Computed values

HSE12s gives FeGa2Al6 [P-62m] (remark: doubtful: it relaxed to a cell whose proportions differ from the given one's by over 8%) a DOS within ~0.2 eV of EF of 0.322 states/eV per atom, a near-EF spin polarization of -12.38 % and a largest atomic spin magnetic moment of 2.616 μB.
DFT (PBEsol) predicts that Fe6Al2O [Fm-3m] (spins 120° order) has a DOS within ~0.2 eV of EF of 1.468 states/eV per atom and a largest atomic spin magnetic moment of 0.948 μB.
SCAN+rVV10 gives Si5CSn4 [#160] a DOS within ~0.2 eV of EF of 0.066 states/eV per atom.
DFT (PBEsol) predicts that Nb6WSi [#200] (cell parameters taken from V6WSi) has a DOS within ~0.2 eV of EF of 0.538 states/eV per atom, an isotropic shear modulus μ (Hill approximation) of 151.1 GPa, a Hill-averaged Young's modulus of 409.5 GPa, an elastic stiffness constant C11 of 771.2 GPa, an elastic stiffness constant C12 of 322.6 GPa and an elastic stiffness constant C44 of 115.4 GPa.